{"formula": "Nb4In3", "sg": "I4/mmm", "xc": "DFT (PBEsol)", "density of electronic states g(E) within roughly 0.2 eV on either side of the Fermi level [states/eV per atom]": 0.638}
{"formula": "YInN2", "sg": "#12", "xc": "DFT (PBEsol)", "electron band mass [m0]": 0.17}